{"compound": "bare TiN(100)", "system": "surface N atom (bonded to 5 Ti, and to C of the adsorbate; 0.3 Å above the adsorbate-free surface's top heavy atom) beside intact adsorbed CF3COOH, coverage 0.86 per nm²", "method": "PBEsol ΔSCF on r²SCAN+rVV10 geometries", "remark": "its lab check passed, but had no case like this; at best metastable, as a reacted form is lower", "BE(N 1s) relative to the Fermi edge with single-line experimental calibration [eV]": 397.85, "N 1s BE shift from the substrate signal [eV]": 0.41}
{"compound": "gaseous Se(CF3)Cl", "system": "name: chloro(trifluoromethyl)selenium", "method": "ωB97M-V//ωB97X-D3(BJ)", "contribution of selenium 4p atomic orbitals to the molecular orbital that loses an electron on vertical ionization [%]": 75, "contribution of chlorine 3p atomic orbitals to the molecular orbital that loses an electron on vertical ionization [%]": 21, "RMS radius of the orbital vacated by vertical ionization [Å]": 1.6}
{"compound": "gas-phase reaction SiCl3(CH2CH2CH3) + SiH(NH2)3 → SiHCl2(CH2CH2CH3) + SiCl(NH2)3", "system": "second reactant: a molecular model of a hydride on nitride; surface modeled: silicon nitride", "method": "CCSD(T)//ωB97X-D3(BJ)", "remark": "not checked against measurements", "enthalpy of reaction at 298 K [kJ/mol]": -17.5}
{"compound": "amorphous 3:1:2 indium-gallium-zinc oxide", "system": "O atom (bonded to 1 In, 1 Ga and 2 Zn; 3.56 Å from the defect) at interstitial H (charge -1; as a hydroxyl; nearest metals Ga at 2.4 Å, In at 2.6 Å, Zn at 2.7 Å, In at 2.7 Å and In at 2.9 Å)", "method": "LAK on r²SCAN geometries", "remark": "such values missed their lab check; a learned potential made the glass; metals trap two of the electrons, and in HSE06 such forms are almost never as stable as charge +1; includes a lasting rearrangement of the glass", "C_Q (e²qQ/h) of ¹⁷O [MHz]": -2.07}
{"compound": "Ta at the Cu(111)/β-Si3N4(0001) coincidence interface", "system": "one solute atom per 0.50 nm², matched at 9:1 surface cells, rotated by 0°, Si3N4 strained by -0.3% and -0.3%", "method": "DFT (r2SCAN)", "remark": "not checked against measurements; an idealized interface, with no sites tried inside the Si3N4", "energy change on moving the solute from a substitutional site in bulk Cu to the most stable segregation site [eV]": -0.67}
{"compound": "C6H6 adsorbed on the Cu (111) facet", "method": "optB88-vdW//rev-vdW-DF2", "remark": "the same calculation in rev-vdW-DF2 missed its lab check on binding energies", "harmonic free energy of adsorption at 10 Pa and 200 °C [eV]": 0.41, "harmonic free energy of adsorption at 10 Pa and 300 °C [eV]": 0.63, "harmonic free energy of adsorption at 10 Pa and 400 °C [eV]": 0.84}
{"compound": "IGZO (InGaZnO4)", "space_group": "P2/m", "system": "oxygen–gallium divacancy, Ga and Zn ordered in rows, charge 0, spin 1/2, on the O site with 2 Ga and 2 Zn at a mean 1.99 Å, about C1 symmetry, nucleus: Zn with 4 O at 1.96 to 1.99 Å, 1.99 Å from the atom with the most spin", "method": "r²SCAN on HSE06 geometries", "⁶⁷Zn quadrupolar coupling constant CQ [MHz]": 9.68, "Voronoi spin population of the atom [electrons]": 0.010}
{"compound": "ZrO2 + 18.8 at.% Yb (cation basis), orthorhombic Pbca, antipolar, with 4.69% of O sites empty to balance the dopant charge", "system": "stress-free, one quasi-random Zr26Yb6O61 cell", "method": "r²SCAN+rVV10", "remark": "a more distorted form of the stress-free antipolar phase is lower", "volume/cation [Å³]": 34.33}
{"compound": "silicon (Si)", "system": "As interstitial, charge 0, spin 1/2, about Cs symmetry, nucleus: Si with 4 Si at 2.36 to 2.39 Å, 3.04 Å from the atom with the most spin, mean of 2 alike", "method": "DD-PBE0 on HSE06 geometries", "Voronoi spin population of the atom [electrons]": 0.021}
{"compound": "interstitial B inside the layer in free-standing monolayer 2H-WSe2", "method": "r²SCAN+rVV10+SOC", "remark": "the same atoms are lower as another defect; such values missed their lab check", "ε(+/0) − Ev [eV]": 0.28, "Ec − ε(+/0) [eV]": 1.13, "(+1/0) charge transition level relative to the vacuum level [eV]": -4.81, "ε(0/−) − Ev [eV]": 0.90, "Ec − ε(0/−) [eV]": 0.51, "(0/-1) charge transition level relative to the vacuum level [eV]": -4.19}
{"compound": "amorphous In-Ga-Zn oxide (In:Ga:Zn = 2:2:1)", "system": "O atom (of a hydroxyl; neighbours Ga at 1.99 Å (which has 4 O), In at 2.24 Å (6 O), In at 2.25 Å (6 O); H at 0.988 Å; 0.99 Å from the defect) at interstitial H (charge +1; as a hydroxyl; nearest metals In at 2.6 Å, Ga at 2.6 Å, In at 2.7 Å, Ga at 2.7 Å and Ga at 3.0 Å), 1 eV broadening, energy scale calibrated to ZnO's measured peak", "method": "r²SCAN with half a core hole", "remark": "not checked against measurements; a learned potential made the glass", "O K-edge absorption cross section at the 1st of 3 peaks [Mb]": 0.97, "X-ray absorption cross-section σ at the 2nd of 3 O K-edge peaks [Mb]": 1.31, "peak absorption cross section σ_peak at the oxygen K edge (3rd peak out of 3) [Mb]": 1.35}
{"compound": "Ge-H bond cleavage in GeH2(SiH3)-H (SiGe cluster model) by aqueous HF", "system": "3 further explicit waters, etchant at 1 mol/L, direct path with no adduct", "method": "ωB97M-V/SMD//B3LYP-D4", "remark": "this method missed its lab check", "relative Gibbs energy of the pre-reactive complex (25 °C, separated reactants as zero) [kJ/mol]": 29.4, "ΔG(separated reactants → TS) at 25 °C for Ge–H rupture accompanied by Ge–F formation and 4 H transfers [kJ/mol]": 146.3, "free energy of the product complex with respect to the isolated reactants at 25 °C [kJ/mol]": 14.3}
{"compound": "Ge (Fd-3m) with C on 1.56% of the Ge sites (6.8×10²⁰ cm⁻³)", "system": "periodic array of neutral dopants, at the undoped r2SCAN lattice, no spin-orbit coupling, conduction band edge taken at L", "method": "HSE06 on r²SCAN geometries", "remark": "this method missed its lab check; other states lie between the host-like edges; the band edge that is followed isn't the host's outermost in this method", "computed Eg(doped) − Eg(undoped), taken between host-like band edges [eV]": -0.068}
{"compound": "copper iodide (CuI)", "space_group": "P6_3mc", "method": "RPBE//rev-vdW-DF2", "remark": "not checked against measurements", "Gibbs energy of formation, harmonic approximation, 200 °C, I2 pressure 1 bar, from solid Cu [eV/atom]": 0.010, "Gibbs energy of formation, harmonic approximation, 300 °C, I2 pressure 1 bar, from solid Cu [eV/atom]": 0.041, "Gibbs energy of formation, harmonic approximation, 400 °C, I2 pressure 1 bar, from solid Cu [eV/atom]": 0.071}
{"compound": "Co + Os system (two neutral atoms in free space)", "system": "lowest electronic state found, relative to the separate atoms", "method": "scalar-relativistic PBE0", "remark": "not checked against measurements", "potential energy of interaction with the atoms 0.8 Å apart [eV]": 400.4, "potential energy of interaction with the atoms 0.9 Å apart [eV]": 230.7}
{"compound": "hydroxyl-terminated monoclinic HfO2(-111) with 2.3 terminal and 2.3 bridged OH per nm²", "system": "band of the antisymmetric Hf-O stretch of OH bonded to two Hf (mixed with the skeletal bend at Hf bonded to seven O; one mode per cell) at the reacting site after the step O-H* + HfI4 → O-HfI3* + HI, 1.3 nm² cell", "method": "rev-vdW-DF2", "remark": "the product may have lower forms", "average length of the bonds undergoing the stretching vibration [Å]": 2.115}
{"compound": "Pd2Al", "space_group": "Pnma", "method": "rev-vdW-DF2", "remark": "counts from a falsely ferromagnetic state of an element", "enthalpy of formation at 298 K (harmonic approximation) [eV/atom]": -0.825}
{"compound": "beta-gallium(III) oxide", "system": "Ga self-interstitial, charge +3, on the Ga site with 6 O at 1.94 to 2.08 Å, atom: Ga with 4 O at 1.81 to 1.89 Å and 1 Ga at 2.58 Å, part of the defect", "method": "HSE06 ΔSCF on r²SCAN geometries", "remark": "such values missed their lab check, which had only other elements", "Ga 2p core-level shift with respect to the site-averaged pristine bulk value [eV]": 1.62}
{"compound": "second transition state for Ga–As bond cleavage in Ga(OH)2(H2O)-AsH2 (GaAs cluster model) by H3PO4 in aqueous solution", "system": "4 further explicit waters, etchant at 1 mol/L, a path on which the metal first binds the new group; at this point: 2 H transfers", "method": "ωB97M-V/SMD//B3LYP-D4", "Wiberg bond order (WBO) of the gallium–arsenic bond to the leaving group": 0.83, "intrinsic atomic orbital (IAO) charge on the Ga center [e]": 1.14, "IAO charge on the leaving As [e]": 0.17}
{"compound": "H_i in a-In-Zn-O (In:Zn = 2:1)", "system": "charge +1, as a hydroxyl whose O is bonded to Zn at 2.11 Å, In at 2.35 Å, In at 2.44 Å, with the next O 2.59 Å from H", "method": "DFT (r2SCAN)", "remark": "a learned potential made the glass; this method's wavenumbers just missed their lab check", "harmonic vibrational frequency of the O-H stretch [1/cm]": 3665, "O–H bond length [Å]": 0.972, "Bader charge on H [e]": 0.57}
{"compound": "CoCp(CO) adsorbed on Co/Si-terminated CoSi(100)", "method": "optB88-vdW//rev-vdW-DF2", "remark": "the same calculation in rev-vdW-DF2 missed its lab check; some starts fell apart, so it may be short-lived", "formation energy relative to Co(s), CH4(g), H2O(g) and H2(g) [eV]": 5.55}
{"compound": "Ga-doped SiGe (F-43m, 8.7×10²⁰ cm⁻³, 3.7% of Ge sites substituted)", "system": "ordered alloy, periodic array of neutral dopants, at the undoped r2SCAN lattice, no spin-orbit coupling", "method": "HSE06 on r²SCAN geometries", "remark": "not checked against measurements", "Fermi energy measured down from the top of the valence band in the dopant-free host with as many holes and a uniform neutralizing background [eV]": 0.334}
{"compound": "pre-reaction complex of the gas-phase oxidative addition Mo(CO)5 + Si2H6 → Mo(SiH3)2(CO)5", "system": "singlet", "method": "PBE0-D3(BJ)//ωB97X-D3(BJ)", "remark": "not checked against measurements", "relative enthalpy ΔH at 298 K (isolated reactants taken as zero) [kJ/mol]": -86.1}
{"compound": "a shorted capacitor of wurtzite AlN (0001) between VN(001) electrodes", "system": "8 cation planes thick, rock-salt VN strained to fit the film, abrupt single-domain model", "method": "LDA on r²SCAN+rVV10 geometries", "remark": "the same calculation in r2SCAN+rVV10 missed its lab check; the electrode is strained by up to 7.3%; an electrode reconstructed; sensitive to spin; includes any change in the interface's bonding", "change in electron Schottky barrier height on polarization reversal (P away from minus toward the electrode) [eV]": -0.12}
{"compound": "wurtzite Al0.83Sc0.17N with Y on 16.7% of the cation sites", "system": "stress-free, one quasi-random Al32Sc8Y8N48 cell", "method": "hybrid DFT (HSE06)", "remark": "the same calculation in r2SCAN+rVV10 missed its lab check", "high-frequency relative permittivity ε∞ perpendicular to c": 4.84, "out-of-plane optical dielectric constant (parallel to c)": 4.98}
{"compound": "zinc blende boron phosphide", "space_group": "F-43m", "system": "Li interstitial, charge +1, no free-carrier scattering, 1e20 defects/cm³, 300 K, relaxation-time approximation", "method": "HSE06 (partly with r²SCAN force constants) + T-matrix and Boltzmann transport", "remark": "the same calculation in r2SCAN missed its lab check on dopants that give free carriers", "frequency at which the cumulative κL reaches 50% of its total [THz]": 4.9, "phonon mean-free-path threshold below which 50% of heat conduction occurs [nm]": 730}
{"compound": "bare (0001) face of alpha-phase Al2O3", "system": "top Al atom (originally bonded to 3 O) carrying 1 dmae (the surface has 1 H on its O atoms; dmae = 2-dimethylaminoethoxide), 1.37 nm² cell", "method": "r²SCAN+rVV10", "Al Bader charge [e]": 2.58, "total Bader charge of the ligands [e]": -0.85, "outward movement of the Al atom [Å]": 0.57, "shortest aluminum–surface bond length [Å]": 1.72, "no. of Al-surface bonds left": 3}
{"compound": "gallium(III) nitride (GaN)", "system": "N vacancy complexed with Sc incorporated on the Ga sublattice, net spin 0 μB at charge +1 and 1 μB at charge 0", "method": "HISS", "remark": "such values missed their lab check", "E(q = +1, Req of q = 0) − E(q = +1, Req of q = +1) [eV]": 0.72, "dimensionless Huang–Rhys coupling constant S for the defect relaxing in charge state +1 from its charge 0 geometry": 21, "effective harmonic phonon energy of the q = +1 potential energy curve in the +1/0 configuration coordinate diagram [meV]": 30, "E(q = 0, Req of q = +1) − E(q = 0, Req of q = 0) [eV]": 0.70, "dimensionless Huang–Rhys coupling constant S for the defect relaxing in charge state 0 from its charge +1 geometry": 20, "effective harmonic phonon energy of the q = 0 potential energy curve in the +1/0 configuration coordinate diagram [meV]": 30}
{"compound": "pristine Mo(110)", "system": "reaction Mo(PhEt)2 → Mo(PhEt)* + PhEt* (Mo(PhEt)2 = bis(ethylbenzene)molybdenum) at a full inhibitor layer of butanethiol (bound by BuSH → C4H9S* + ½ H2; 5.9 per nm²), 1.54 nm² cell", "method": "rev-vdW-DF2//r²SCAN+rVV10", "remark": "not checked against measurements; a structure isn't fully relaxed; a surface atom is drawn up, over an unknown barrier; the top may be a constrained point on the way into the layer", "ΔE‡ relative to the separated reactants [eV]": 8.95, "ΔE‡ shift of the TS level by the inhibitor (inhibited − uninhibited, best site on each) [eV]": 11.85}
{"compound": "gaseous Hf(vinyl)(OMe)3", "system": "name: trimethoxo(vinyl)hafnium", "method": "ωB97M-V without VV10//ωB97X-D3(BJ)", "remark": "not checked against measurements", "static electronic polarizability (αxx + αyy + αzz)/3 [Å³]": 18.0}
{"compound": "cubic diamond (carbon)", "system": "F_i diffusion, path: the lowest for long-range travel, charge +1", "method": "DFT (PBEsol)", "remark": "a change of spin could lower the barrier; the same calculation in r2SCAN missed its lab check", "activation volume for migration (positive when the barrier increases with pressure) [Å³]": 1.5, "lowest slope of migration energy vs. tensile biaxial strain in the (001) plane among hop orientations [meV/%]": -159, "biaxial strain sensitivity of the activation energy for migration, (001) plane, tension positive, signed maximum over orientations [meV/%]": 90, "minimum strain derivative of the migration barrier over orientations, uniaxial stress along [110] (tensile strain positive) [meV/%]": -94, "(∂Em/∂ε)_max over orientations, uniaxial stress along [110], tension positive [meV/%]": 184}
{"compound": "(3-aminopropyl)triethoxysilane adsorbed on bare Ru(0001)", "system": "coverage 0.63 per nm², intact", "method": "rev-vdW-DF2", "remark": "the same calculation in r2SCAN+rVV10 missed its lab check", "binding energy to the surface (negative if bound) [eV]": -2.32}